Computed values

We ran r2SCAN-D4/SMD//B3LYP-D4 on the aqueous cleavage of the Si-O bond of Si-OH at a corner of the cage Si4O6, whose other corners bear H (a cluster model of SiO2) by water (helped by H3PO4) (3 additional explicit water molecules, 1 M etchant, associative mechanism) (remark: this method missed its lab check; in ωB97M-V/SMD it lies below a neighboring minimum, so is no barrier from that side) and found that its Gibbs energy of the third transition state relative to the separated reactants (2 H transfers, 25 °C) is 35.1 kJ/mol.
When the fourth transition structure for aqueous hydrolysis of Si-N in Si(NH2)(OH)2-NHSiH3 with help from NH3, as a cluster model of silicon nitride (3 further explicit waters, etchant at 1 mol/L, associative path; at this point: H transfer) is calculated with B3LYP-D4/C-PCM, the Si-N distance (bond to the leaving group) is 2.036 Å and the magnitude of the imaginary frequency is 688 cm-1.
When gaseous RuH(iPr-amd)(CO)2⁺ (doublet, cation of: dicarbonyl(N,N'-diisopropylacetamidinato)hydridoruthenium) is calculated with ωB97X-D3(BJ), the Hirshfeld charge on the Ru atom is 0.37 e, the Hirshfeld charge on the lone H on the central Ru is -0.03 e, the Hirshfeld charge on the N,N'-diisopropylacetamidinato ligand is 0.58 e, the Hirshfeld charge on each carbonyl ligand is 0.04 e, the Hirshfeld spin population on the Ru atom is 0.12 and the Hirshfeld spin population on the lone H on the central Ru is 0.00.
We ran LAK on r2SCAN geometries on an O atom (bonded to 4 Zn; to 5 Zn without the defect; 2.89 Å from the defect) at an O vacancy (charge +2; the missing O was bonded to 1 Ga and 3 Zn; nearest metals Ga at 2.1 Å, Zn at 2.4 Å, Zn at 2.4 Å, Zn at 2.6 Å and Zn at 3.3 Å) in amorphous Ga-Zn oxide (Ga:Zn = 1:2) (remark: such values missed their lab check; a learned potential made the glass; includes a lasting rearrangement of the glass) and found that its quadrupole coupling C_Q of ¹⁷O is 2.24 MHz.